First-principles data

At the PBEsol level, CeAuSn in P63mc (+2% uniaxial strain along [0001]) (remark: doubtful) shows a density of states N(E) averaged over approximately E_F ± 0.2 eV of 2.118 states/eV per atom. According to PBE, TaCr5N6 in Cm has a mass density of 8.404 g/cm^3, a mean nearest-neighbour distance of 2.012 Å, an a-axis length of 7.080 Å, a lattice parameter b of 2.744 Å, a lattice constant c of 10.94 Å and an angle β between the conventional lattice vectors a and c of 102.5 °. At the PBE+D3(BJ) level, 1T-HfSe2 (+0.75% (0001) biaxial strain) shows a strain energy per atom of 0.836 meV atom⁻¹ and an average in-plane normal stress (+ tensile, − compressive) of 1.029 GPa. According to GLLB-SC, BaSeTe in Cc has a m_e* of 0.15 m_e. At the PBEsol level, Hf2TiVO8 in C2/m ((001)-plane biaxial strain: -2.4%, cell clamped out of plane) shows a highest spin moment of any atom of 0.932 μ_B, a strain energy per atom of 23.04 meV atom⁻¹ and an average in-plane normal stress (+ tensile, − compressive) of -13.30 GPa. At the PET-OMat-S (machine-learned potential) level, TiMo3 in Fm-3m shows a formation enthalpy of -0.11 eV per atom. At the PBE level, YPbPTe in P4/mmm shows a bulk modulus K of 59 GPa. At the vdW-DF-cx level, Sc2GaAlO6 in Cm (constrained to the In2GaAlO6 lattice) shows a m_e* of 0.43 m_e. At the PET-OMat-S (machine-learned potential) level, PtNi3CuAl3 in P4mm shows a bulk modulus K of 166 GPa. At the HSE06@PBE level, AlAs (-3% (001) biaxial strain) shows a computed VBM–CBM gap of 1.83 eV. In the lab, unstrained AlAs (F-43m) shows a band gap of 2.16 eV (298 K). According to PBE0@PBE, sinoite (Si2N2O) ((001)-plane biaxial strain: +1%, cell clamped out of plane) has a computed VBM–CBM gap of 6.98 eV. At the PBEsol level, MoPtS4 in P-6m2 (remark: doubtful: it includes the strain energy of another functional's geometry) shows a formation enthalpy of -0.42 eV per atom.